Simulation summary

low-density non-crystalline InGaZnO4 (mass density 4.75 g/cm³), O atom (bonded to 2 In and 1 Zn; 3.67 Å from the defect) at an O vacancy holding one H (charge -1; as H on metal; the missing O was bonded to 1 In, 1 Ga and 2 Zn; nearest metals Zn at 1.7 Å, Ga at 2.0 Å, Zn at 2.3 Å, In at 2.5 Å and Zn at 3.2 Å) by LAK on r2SCAN geometries (remark: such values missed their lab check; a learned potential made the glass; it may ionize in a larger cell; metals trap two of the electrons, and in HSE06 such forms are almost never as stable as charge +1) => ¹⁷O NMR quadrupolar coupling parameter C_Q -5.07 MHz
a-SiO2 with 4.1 F atoms/nm², etch step (*O)SiF3 + CF2(g) → SiF3-CF2-*O (CF2 inserting into the Si-O back bond; once the site has reacted with 1 HF), at a site with one Si that starts bonded to F at 1.56, F at 1.57, F at 1.57 and O at 1.61 Å, whose 1.61 Å bond breaks, 1.45 nm² cell by HSE06-D3(BJ)//r2SCAN+rVV10 (remark: not checked against measurements; one patch of a glass that a learned potential made; one site of one small amorphous model; the surface is metastable, as it has a lower form) => energy change on adsorption of the intact reactant (negative if bound) -0.17 eV, product energy minus the sum of the isolated reactant energies -0.98 eV
4H-SiC in P63mc, Nb atom occupying a Si lattice site, at the k site of Si, total magnetic moment 0 μ_B for q = +1 and 1 μ_B for q = 0 by HISS + one-dimensional multiphonon theory with HSE06 coupling (remark: from an extrapolated curve; other routes probably dominate; depends on where the coupling is taken; such values missed their lab check badly, and real capture can be far faster) => σn(T = 300 K) for direct multiphonon capture of an electron at a defect of charge +1 2.8e-19 cm²
clean RuAl(110) surface, Co atom (bonded to 5 C and Co, and to 2 Al and Ru of the surface) of intact adsorbed dicobalt hexacarbonyl tert-butylacetylene, coverage 1.00 × 10¹⁴ cm⁻² by RPBE ΔSCF on r2SCAN+rVV10 geometries (remark: its lab check passed, but had no case like this; its calibration, in a metal, may not carry over; at best metastable, as a reacted form is lower; less sure for a transition metal in a compound) => binding energy of the Co 2p3/2 photoemission line (zero at the Fermi level, calibrated using one measured line) 779.14 eV
AlN (wurtzite), Ca content 12.5% and Ti content 12.5% of cation sites, fully relaxed, one Al36Ca6Ti6N48 SQS, lowest unconstrained polarization switching pathway found for 48 f.u. by r2SCAN (remark: not checked against measurements) => switching barrier Eb 55.9 meV per formula unit
the reaction cyclo[C(CH2)CCCCHCH]* + O* → cyclo[C(CH)CCCCHCH]* + OH* on Ru(10-15) by optB88-vdW//rev-vdW-DF2 (remark: the same calculation in rev-vdW-DF2 missed its lab check) => E_act vs. separately adsorbed reactants 1.54 eV
bare cobalt(0001), bis(ethylcyclopentadienyl)ruthenium adsorbed on a full inhibitor layer of butanethiol (bound by BuSH → C4H9S* + ½ H2; 6.1 per nm²), less one molecule per cell,, slab cell with a surface area of 1.47 nm² by optB88-vdW//r2SCAN+rVV10 (remark: not checked against measurements) => molecular adsorption energy (negative if bound) -0.75 eV
clean (110) surface of molybdenum, C atom (bonded to H, N and C, and to Mo of the surface; one of 2 alike) of intact adsorbed pyrrole, coverage 0.89 × 10¹⁴ cm⁻² by PBEsol ΔSCF on r2SCAN+rVV10 geometries (remark: its lab check passed, but had no case like this) => binding energy of the C 1s photoemission line (zero at the Fermi level, calibrated using one measured line) 284.90 eV
aqueous conversion of [Ta(C5H7O2)(OH)4] (octahedral, singlet, ligand bound by 2 carbonyl O) to [TaO(C5H7O2)(OH)2] (square pyramidal, singlet, ligand bound by 2 carbonyl O), balanced by liquid water; ligand, in any protonation state: acetylacetonate by r2SCAN-D4/SMD//B3LYP-D4 with no outer waters (remark: not checked against measurements) => ΔG° at 25 °C 26.5 kJ/mol
free-standing (100) slab of antipolar orthorhombic (Pbca) HfO2 with 3 cation layers, Miller indices referred to a 10.0 × 5.2 × 5.0 Å cell, clean surface by one-shot HSE06 on r2SCAN+rVV10 orbitals and geometries (remark: not checked against measurements; it may have no barrier to the lower form; only metastable) => γ_surf (mean of both faces) 2.3 J m⁻², ΔE_tot w.r.t. the bulk P21/c phase 1290.3 meV per cation